Simulation summary

| crystal | symmetry | functional | me* [m0] |
|---|---|---|---|
| C15H11Cl2NOS | P-1 | r2SCAN+rVV10 | 4.20 |
| WMo2O6 | P42/mnm | r2SCAN+U | 1.00 |
| Na5CuO2Se | P4/mmm | DFT-r2SCAN | 0.61 |
| SrSnVO5 | C2/c | r2SCAN+U | 4.40 |
| TlSrTiBr6 | Cc | r2SCAN+U+rVV10 | 11.00 |
| ordered Sr0.5Ca0.5Po | R-3m | r2SCAN+rVV10 | 0.36 |
| AgH4F5 | I41/a | DFT-r2SCAN | 0.64 |
| Y2TiVO6 | P21/c | r2SCAN+U | 2.00 |